Computed values

| formula | case | theory | remark | local band energy relative to EF in cation plane 1, with the defect minus without [eV] | local band energy relative to EF in cation plane 2, with the defect minus without [eV] | local band energy relative to EF in cation plane 3, with the defect minus without [eV] | local band energy relative to EF in cation plane 4, with the defect minus without [eV] | local band energy relative to EF in cation plane 5, with the defect minus without [eV] | local band energy relative to EF in cation plane 6, with the defect minus without [eV] |
|---|---|---|---|---|---|---|---|---|---|
| ferroelectric Pca2_1 Hf0.5Zr0.5O2(001) film sandwiched between W(110) electrodes under short-circuit conditions | 8-cation-plane ordered-alloy film, bcc W electrodes strained to the film's in-plane lattice, abrupt monodomain model, P referenced to cubic fluorite, P pointing up (bottom to top), one H interstitial between cation planes 5 and 6 counted from the bottom, 1 per 79 Å², charge-neutral supercell, layers numbered from the interface P points away from | r2SCAN+rVV10 | not checked against measurements | -0.07 | -0.18 | -0.27 | -0.36 | -0.45 | -0.37 |